{"compound": "adsorbate-free Si0.5Ge0.5(100) with p(2×2) dimer buckling", "system": "B2H6 adsorbed, 1.22 nm² periodic slab model", "method": "HSE06-D3(BJ)//r²SCAN+rVV10", "remark": "not checked against measurements; one random arrangement of the alloy", "ΔE_ads for the molecularly adsorbed state (negative = stable) [eV]": -0.49}
{"compound": "bare Ru(0001)", "system": "MoCl5 adsorbed, 1.01 nm² cell", "method": "RPBE//r²SCAN+rVV10", "remark": "not checked against measurements", "ΔE_ads for the molecularly adsorbed state (negative = stable) [eV]": -3.00}
{"compound": "amorphous Si3N4 with surface densities of 4.3 NH2 and 4.3 NH per nm²", "system": "tris(cyclopentadienyl)lanthanum adsorbed, 1.16 nm² periodic slab model", "method": "optB88-vdW//r²SCAN+rVV10", "remark": "not checked against measurements; one patch of a glass that a learned potential made; the slab has a lower form", "ΔE_ads for the molecularly adsorbed state (negative = stable) [eV]": -1.74}
{"compound": "bare Mo(110) surface", "system": "bis(ethylcyclopentadienyl)ruthenium adsorbed on a full inhibitor layer of acetic acid (bound by AcOH → C2H3O* + O* + ½ H2; 3.9 per nm²), less one molecule per cell,, 1.54 nm² periodic slab model", "method": "rev-vdW-DF2//r²SCAN+rVV10", "remark": "not checked against measurements", "ΔE_ads for the molecularly adsorbed state (negative = stable) [eV]": -1.04}